{"formula": "amorphous InGaZnO₄ quenched at 270 K/ps", "case": "16 O atoms (those within 4 Å of the defect) at an O vacancy holding one H (charge -1; as H on metal; the missing O was bonded to 2 In, 1 Ga and 1 Zn; nearest metals In at 1.9 Å, Ga at 1.9 Å, Zn at 2.0 Å, In at 2.7 Å and Ga at 3.6 Å)", "xc": "r²SCAN", "remark": "not checked against measurements; a learned potential made the glass; it may ionize in a larger cell; metals trap two of the electrons, and in HSE06 such forms are almost never as stable as charge +1; without the cell's charged background, about 0.2 eV higher per unit of positive charge", "mean initial-state O 1s binding-energy shift (relative to the same atoms without the defect) [eV]": -0.08}
{"formula": "a-InGaZnO (In:Ga:Zn = 1:1:2)", "case": "In atom (neighbours O at 2.16, 2.18, 2.18, 2.25, 2.26 and 2.31 Å; nearest metal Zn at 3.03 Å; 4.94 Å from the defect) at an O vacancy (charge +1; the missing O was bonded to 1 In and 3 Zn; nearest metals Zn at 1.9 Å, In at 1.9 Å, Zn at 2.3 Å, Zn at 2.5 Å and Zn at 3.5 Å)", "xc": "r²SCAN", "remark": "not checked against measurements; a learned potential made the glass; this method's Ga and In couplings were 30 to 70% too small in two measured radicals; the isotropic part lacks core polarization; this form is never the stable one in HSE06", "isotropic ¹¹⁵In hyperfine coupling [MHz]": 39.2, "principal ¹¹⁵In hyperfine value (smallest in size) [MHz]": 37.8, "principal ¹¹⁵In hyperfine value (middle in size) [MHz]": 38.3, "principal ¹¹⁵In hyperfine value (largest in size) [MHz]": 41.5}
{"formula": "gaseous CrH", "case": "name: chromium monohydride", "xc": "r2SCAN-D4//ωB97X-D3(BJ)", "remark": "not checked against measurements", "vertical ionization energy [eV]": 7.94, "adiabatic ionization energy [eV]": 7.93, "vertical electron affinity [eV]": 0.36}
{"formula": "aqueous Ge–H oxidation of Ge, modeled by the cluster GeH(GeH₃)₂-H, with HO₂⁻ as the oxidizing agent", "case": "1 further explicit water, etchant at 1 mol/L, one-step oxidation", "xc": "ωB97M-V/SMD//B3LYP-D4", "remark": "this method missed its lab check; probably too high, as this functional overestimates saddles with a long O-O bond; with so few waters the separated reactants lie too high, so the etchant seems too reactive", "Gibbs energy of the transition state relative to the separated reactants (Ge-O forms, H-O forms, Ge-H breaks and O-O breaks, 25 °C) [kJ/mol]": 128.7}
{"formula": "two-atom system of uncharged Ne and Bi in free space", "case": "energy: CM frame, scattering: classical, potential: repulsive part, state: lowest found", "xc": "scalar-relativistic Hartree-Fock", "remark": "not checked against measurements", "momentum-transfer cross section (at 100 eV) [Å²]": 3.84, "momentum-transfer cross section (at 300 eV) [Å²]": 2.33, "momentum-transfer cross section (at 1000 eV) [Å²]": 1.18, "momentum-transfer cross section (at 3000 eV) [Å²]": 0.579}
{"formula": "a-HfO₂ slab with 6.7 surface OH per nm²", "case": "reaction HfCl4 → HfCl3* + Cl* at a full inhibitor layer of 3-hexyne (bound by hexyne + H* → C6H11*; 2.5 per nm²), supercell area 1.19 nm², p_gas = 10 Pa", "xc": "transition-state theory on ωB97M-V//r2SCAN+rVV10", "remark": "not checked against measurements; a lower path may exist; from a constrained structure, not a true saddle; includes a rearrangement of the surface; one patch of a glass that a learned potential made; the product can fall back, so it assumes a further step that takes 1 s; the top may be a constrained point on the way into the layer; with estimated vibrations", "log10 of the net rate per site in s⁻¹, ignoring competing reactions (150 °C)": -10.8, "log10 of the net rate per site in s⁻¹, ignoring competing reactions (250 °C)": -6.5, "log10 of the net rate per site in s⁻¹, ignoring competing reactions (350 °C)": -5.0}
{"formula": "Σ7 (111) twist grain boundary in fcc Rh", "xc": "RPBE", "remark": "the same calculation in r2SCAN missed its lab check", "grain boundary energy [J/m²]": 0.608}
{"formula": "Si–N bond cleavage in Si(NH₂)₃-N(CH₃)₂ (a cluster model of SiCN) by OH⁻ in aqueous solution", "case": "3 additional explicit H₂O, etchant at 1 mol L⁻¹, associative reaction path", "xc": "ωB97M-V/C-PCM//B3LYP-D4", "remark": "this method missed its lab check", "Gibbs energy of the reactant complex relative to the separated reactants (25 °C) [kJ/mol]": 48.9, "Gibbs energy of the first transition state relative to the separated reactants (Si-O forms and H transfer, 25 °C) [kJ/mol]": 76.0, "Gibbs energy of the first intermediate relative to the separated reactants (adduct, 25 °C) [kJ/mol]": 57.7, "Gibbs energy of the second intermediate relative to the separated reactants (adduct, 25 °C) [kJ/mol]": 26.5, "Gibbs energy of the third transition state relative to the separated reactants (Si-N breaks, 25 °C) [kJ/mol]": 28.4, "Gibbs energy of the product complex relative to the separated reactants (25 °C) [kJ/mol]": -34.0}
{"formula": "reaction NH3(g) → 3/2 H2(g) + 1/2 N2(g)", "xc": "rev-vdW-DF2", "remark": "not checked against measurements", "electronic reaction energy [eV]": 0.84, "reaction free energy with each gas at 1 bar (200 °C) [eV]": -0.01, "reaction free energy with each gas at 1 bar (300 °C) [eV]": -0.12, "reaction free energy with each gas at 1 bar (400 °C) [eV]": -0.24}
{"formula": "sinoite (disilicon dinitride oxide)", "case": "N(O) defect, charge +1, spin 1, about Cs symmetry, nucleus: O with 2 Si at 1.62 to 1.63 Å, 5.18 Å from the atom with the most spin, mean of 2 alike", "xc": "r2SCAN on HSE06 geometries", "remark": "HSE06, which gave the structure, may spread the hole too far", "quadrupole coupling eQVzz/h of ¹⁷O [MHz]": -5.03, "net spin on the atom (in its Voronoi cell) [electrons]": 0.005}
{"formula": "dried amorphous SiO2, with strained, exposed Si and 1.4 free OH per nm²", "case": "reaction [C6H5N]H* + HfCl4 → [C6H5N]HfCl3* + HCl at a full inhibitor layer of aniline (bound by aniline → C6H6N* + H*; 1.4 per nm²), 1.45 nm² cell", "xc": "r2SCAN+rVV10", "remark": "not checked against measurements; from a constrained structure, not a true saddle; one patch of a glass that a learned potential made; the slab has a lower form", "transition-state energy (relative to the separated reactants) [eV]": 0.40, "activation barrier (from the adsorbed state) [eV]": 1.60}
{"formula": "polar o-phase (Pca21) ZrO₂ (011) film with 4 layers of metal ions and vacuum on both sides", "case": "P along [001], double-sided H₂O adsorption (3 per face) with 1 H⁺ removed at P+ and re-adsorbed at P−, all per 38 Å² cell", "xc": "r2SCAN+rVV10", "remark": "not checked against measurements", "mean bond length of H2O bound to 1 cation (at the polarization's positive face) [Å]": 2.19, "mean Bader charge of H2O bound to 1 cation (at the polarization's positive face) [e]": 0.00}
{"formula": "Ge(100)-(2×1) surface with every surface dimer terminated by one Cl per atom", "case": "etch step (*Ge)2GeCl2 + Cl(g) → (*Ge)GeCl3 + *Ge• (Cl• breaking the Ge-Ge back bond; once the site has reacted with 1 Cl2), surface unit cell of 1.28 nm²", "xc": "r2SCAN+rVV10", "remark": "not checked against measurements; includes the strain of a crowded layer; without the halogen atom's spin-orbit coupling", "adsorption energy before reaction (negative if bound) [eV]": -0.35}
{"formula": "the (31-44) twin boundary in WC-type TaN", "xc": "r²SCAN", "remark": "a lower structure may exist", "shortest N-N distance [Å]": 2.44, "shortest N-Ta distance [Å]": 2.07, "shortest Ta-Ta distance [Å]": 2.64}
{"formula": "amorphous phase of Al₂SiO₅", "case": "one N2 molecule, transition state, bottleneck of one cell, ring atoms: 3 Al, 3 Si and 6 O, center to nearest atom of unperturbed glass: 1.95 Å, shortest contact: 2.25 Å for N–O", "xc": "r2SCAN+rVV10", "remark": "a learned potential made the glass; bonds of the glass change; the top is approximate, as no saddle converged", "Bader charge of the molecule [e]": -0.15, "bond length in the molecule [Å]": 1.116, "largest displacement of an atom of the glass [Å]": 0.64, "strain energy of the glass [eV]": 1.33}
{"formula": "two-atom system of uncharged Ga and Rb in free space", "case": "lowest electronic state found, unrestricted calculation", "xc": "scalar-relativistic r2SCAN", "net number of unpaired spins (0.6 Å apart)": 4, "net number of unpaired spins (0.7 Å apart)": 2, "net number of unpaired spins (0.8 Å apart)": 2, "net number of unpaired spins (0.9 Å apart)": 2, "net number of unpaired spins (1 Å apart)": 2, "net number of unpaired spins (1.1 Å apart)": 2}